First-principles data

Task: estimate the DFT (PBE) result for CdHgZn2Te4 (space group Cm) (+1% uniaxial strain along [010]).
Answer: a 16.73 angstrom, lattice constant b 4.561 angstrom, c lattice constant 7.814 angstrom, D_calc 5.993 g/cm^3, average nearest-neighbor distance 2.732 angstrom and minimum first-shell distance around Cd 2.846 angstrom

Q: What does rev-vdW-DF2 give for PtSnV2Se8 (space group P3m1) (-1% biaxial strain in the (0001) plane)?
A: The a is 3.611 angstrom, the c lattice constant is 23.25 angstrom, the D_calc is 6.625 g/cm^3, the average nearest-neighbor distance is 2.565 angstrom, the minimum first-shell distance around Se is 2.500 angstrom and the longest Se bond length in the first coordination shell is 2.683 angstrom.

In experiments on unstrained O3PbTi (P4mm), the density is 7.9 g/cm³ (single crystal). In experiments on unstrained O3PbTi (tetragonal perovskite, P4mm), a = 3.902, c = 4.156 Å (single crystal, 298 K, neutron diffraction).
Task: estimate the DFT (PBEsol) result for tetragonal perovskite O3PbTi (+1.6% uniaxial strain along [110]).
Answer: a 3.909 angstrom, D_calc 8.030 g/cm^3, average nearest-neighbor distance 2.009 angstrom, minimum first-shell distance around Pb 2.522 angstrom and longest Pb bond length in the first coordination shell 2.816 angstrom

Q: What does DFT (PBEsol) give for hexagonal AsBiNi2 (space group No. 187) (-1.5% biaxial strain in the (0001) plane)?
A: The a is 3.755 angstrom, the c lattice constant is 5.327 angstrom, the D_calc is 10.24 g/cm^3, the average nearest-neighbor distance is 2.465 angstrom, the minimum first-shell distance around As is 2.474 angstrom and the longest As bond length in the first coordination shell is 2.474 angstrom.

Task: estimate the DFT (PBEsol) result for Pb2GaSbO6 (space group P4/mmm).
Answer: a 3.955 angstrom, c lattice constant 8.008 angstrom, D_calc 9.303 g/cm^3, average nearest-neighbor distance 2.109 angstrom, minimum first-shell distance around Ga 1.978 angstrom and longest Ga bond length in the first coordination shell 2.036 angstrom

In the lab, unstrained Ca2N2Zn (I4/mmm) shows a = 3.583, c = 12.658 Å.
Task: estimate the DFT (PBE) result for tetragonal Ca2N2Zn (space group No. 139) (+2.4% uniaxial strain along [110]).
Answer: a 3.629 angstrom, c lattice constant 12.54 angstrom, D_calc 3.490 g/cm^3, average nearest-neighbor distance 2.056 angstrom, minimum first-shell distance around Ca 2.383 angstrom and longest Ca bond length in the first coordination shell 2.612 angstrom

Task: estimate the DFT (PBEsol) result for hexagonal Hf7V (space group No. 187) (remark: doubtful).
Answer: a 3.143 angstrom, c lattice constant 19.40 angstrom, D_calc 13.01 g/cm^3, average nearest-neighbor distance 2.981 angstrom, minimum first-shell distance around V 2.798 angstrom and longest V bond length in the first coordination shell 3.143 angstrom

Task: estimate the r2SCAN+D3(BJ) result for monoclinic Br4CuGa (space group No. 10).
Answer: a 6.132 angstrom, lattice constant b 3.739 angstrom, c lattice constant 6.454 angstrom, D_calc 5.081 g/cm^3, average nearest-neighbor distance 2.545 angstrom and conventional-cell β 90.67 deg

Task: estimate the PBE+U result for orthorhombic Ca2Mn3O7Y (space group No. 47).
Answer: a 3.703 angstrom, lattice constant b 4.016 angstrom and c lattice constant 11.70 angstrom

Q: What does PBE+D3(BJ) give for rhombohedral InSbSeTe2 (space group No. 160) (-3% biaxial strain in the (0001) plane)?
A: The a is 4.061 angstrom, the c lattice constant is 29.69 angstrom, the D_calc is 6.706 g/cm^3, the average nearest-neighbor distance is 2.904 angstrom, the minimum first-shell distance around In is 2.856 angstrom and the longest In bond length in the first coordination shell is 2.906 angstrom.

Task: estimate the DFT (PBE) result for trigonal Mg3O4Zn (space group No. 156).
Answer: a 3.277 angstrom, c lattice constant 10.53 angstrom, D_calc 3.429 g/cm^3, average nearest-neighbor distance 1.992 angstrom and smallest separation between any zinc atom and another atom 2.009 angstrom

Task: estimate the PBE+D3(BJ) result for trigonal Mo2NbSe8W (space group No. 156) (at 8 GPa).
Answer: a 3.229 angstrom, c lattice constant 23.94 angstrom, D_calc 8.453 g/cm^3, average nearest-neighbor distance 2.513 angstrom, minimum first-shell distance around Se 2.501 angstrom and longest Se bond length in the first coordination shell 2.539 angstrom

As measured, CoGe (B20 (FeSi type), P213) at ambient pressure has a = 4.631 Å (X-ray powder diffraction). As measured, CoGe (Ni3Sn4 type, C2/m) at ambient pressure has a density of 8.24 g/cm³ (pycnometric).
Q: What does DFT (PBE) give for B20 CoGe (space group P213) (at 20 GPa)?
A: The a is 4.483 angstrom, the D_calc is 9.696 g/cm^3, the average nearest-neighbor distance is 2.338 angstrom, the minimum first-shell distance around Ge is 2.338 angstrom, the longest Ge bond length in the first coordination shell is 2.778 angstrom and the relative change in volume ΔV/V_0 is -9.235 %.

Q: What does DFT (LDA) give for monoclinic CaCdO4Sn2 (space group No. 6) (at 3 GPa)?
A: The a is 4.942 angstrom, the lattice constant b is 3.573 angstrom, the c lattice constant is 7.665 angstrom, the D_calc is 5.702 g/cm^3, the average nearest-neighbor distance is 2.109 angstrom and the minimum first-shell distance around O is 2.025 angstrom.

Q: What does rVV10 give for hexagonal STeTi (space group No. 187)?
A: The a is 3.520 angstrom, the c lattice constant is 13.11 angstrom, the D_calc is 4.899 g/cm^3 and the average nearest-neighbor distance is 2.651 angstrom.

Q: What does DFT (PBEsol) give for rhombohedral Cd2SeTe (space group No. 160) (+3% biaxial strain in the (0001) plane)?
A: The a is 4.584 angstrom, the c lattice constant is 21.25 angstrom, the D_calc is 5.558 g/cm^3, the average nearest-neighbor distance is 2.707 angstrom, the minimum first-shell distance around Cd is 2.643 angstrom and the longest Cd bond length in the first coordination shell is 2.817 angstrom.